Simulation summary

| Compound | Symmetry | System | Theory | Remark | Result |
|---|---|---|---|---|---|
| (1 0 0) LaNiCuAl2 surface | P4/nmm | 4.2 Å film | optB86b-vdW | doubtful | electronic density of states near the Fermi level (within about 0.2 eV) 0.854 states/eV per atom |
| V7Ru | I4/mmm | (100) surface, 6.3 Å film | HSE06 | doubtful: it includes the strain energy of another functional's geometry | surface formation energy 3.03 J m-2 |
| CsCOF3 | P21/c | N_O, 1 in 4 | LDA | doubtful: it includes the strain energy of another functional's geometry | ΔE_sub 5.57 eV |
| Ti2TaNbCo4Al4 | Cm | - | MS0 | - | calculated VBM–CBM gap 0.00 eV |
| Cu3AgSi2S2Se4 | P1 | - | HSE06 | - | formation energy per atom -0.44 eV per atom |
| (10-10) TiPt2Ga surface | P63/mmc | 3.6 Å film | PBEsol | - | surface formation energy 2.45 J m-2 |
| Ru2AgNi3 | Pm | - | PBEsol | - | volume 12.6 Å^3/atom |
| (0 1 0) AgZnGaTe3 surface | Cm | 10.8 Å film | PBEsol | - | conduction band minimum below the vacuum level 3.77 eV |
| TaZn7 | Fm-3m | In_Zn (next to 12 Zn), 1 in 28 | HSE06 | - | electronic density of states near the Fermi level (within about 0.4 eV) 0.258 states/eV per atom |
| WRu5Si4 | P4/mmm | - | optPBE-vdW | - | electronic density of states near the Fermi level (within about 0.4 eV) 0.313 states/eV per atom |
| (1 0 0) Ni3Fe surface | P4/nmm | 6.1 Å film | PBEsol | - | surface formation energy 2.76 J m-2 |
| RbKTeBr4I2 | Cm | - | HSE06 | - | calculated VBM–CBM gap 2.51 eV |
| KTaO3 | Pm-3m | Al substituting for Ta, 1 in 8 | r2SCAN | - | a 3.977 Å; average nearest-neighbor distance at the 6-coordinate dopant site 1.976 Å; change in cell volume per atom -1.021 % |
| Hf3Si2 | P4/mbm | Lu substituting for Hf (4-fold site), 1 in 24 | PBEsol | - | ΔE_sub 0.63 eV |
| WO3 | P212121 | Nb substituting for W, 1 in 8 | PET-OMAD-S (machine-learned potential) | - | ΔE_sub -0.28 eV |
| RbAgCl3 | C2/c | - | r2SCAN | - | Voigt–Reuss–Hill shear modulus 6.91 GPa; Hill Young's modulus EH 17.96 GPa; Voigt-Reuss-Hill Poisson ratio ν_VRH 0.299; isotropic aggregate VP 2.686 km/s; polycrystalline transverse sound velocity 1.438 km/s; Debye temperature from elastic wave velocities 154.2 K |
| BeCdZnTe3 | P3m1 | Cd_Zn^×, 24-atom cell, from the pure elements | vdW-DF3-opt2 | doubtful: it includes the strain energy of another functional's geometry | energy of formation 0.18 eV |
| ordered Hf0.5Ti0.5N | R3m | V_N^× (next to 3 Hf and 1 Ti), 28-atom cell, from the pure elements | MACE-MPA-0 (machine-learned potential) | - | energy of formation 3.39 eV |
| CaMn2NAs | Cmcm | V_Ca^×, 30-atom cell | PBEsol+DMFT | - | max. long-lived d moment (PM state) 4.341 μB; largest unscreened (instantaneous) d-shell local moment 4.423 μB |
| SrIrIn6 | Pmma | - | vdW-DF3-opt2 | - | electronic density of states near the Fermi level (within about 0.4 eV) 0.342 states/eV per atom |
| Hf15B3C2N10 | C2/m | close pair | SG4 | - | electronic density of states near the Fermi level (within about 0.4 eV) 0.223 states/eV per atom |
| Cr8Ru | I4/mmm | (110) surface, 18.1 Å film | HSE06 | - | work function Φ 4.98 eV |
| Mg2Sc2MnS6 | C2/m | - | HSE06 | - | net spin moment 0.45 μ_B/atom |
| TaMo4Se10 | P1 | isolated sheet, 1 layer | r2SCAN+D3(BJ) | - | formation energy per atom -0.68 eV per atom |